Simulation summary

At the hybrid DFT (HSE06) level, a pair made of a carbon substitutional on nitrogen and a missing nitrogen atom in h-BN (remark: shallow levels aren't counted) shows a maximum stable defect charge q of 1 e and a lowest stable charge state q_min of -2 e.